{"compound": "Co₂Fe₃V₃", "space_group": "No. 115", "system": "+0.5% biaxial strain parallel to (001)", "method": "LDA", "net magnetization [μB per atom]": 0.95}
{"compound": "ordered Hf₀.₅Zr₀.₅TaO₄", "space_group": "No. 6", "method": "r2SCAN", "near-Fermi-level density of states (DOS, window half-width ≈ 0.4 eV) [states/eV per atom]": 0.402}
{"compound": "ZnHgCdTe₃", "space_group": "No. 8", "method": "Stillinger-Weber (force field)", "compression modulus [GPa]": 46}
{"compound": "VTi₂HfO₈", "space_group": "No. 65", "system": "-0.8% biaxial strain parallel to (010)", "method": "LDA", "remark": "doubtful: the average over energy may be far from the value at the Fermi level itself, and can even change the other way", "near-Fermi-level density of states (DOS, window half-width ≈ 0.4 eV) [states/eV per atom]": 0.291, "spin polarization near the Fermi level [%]": 73.43}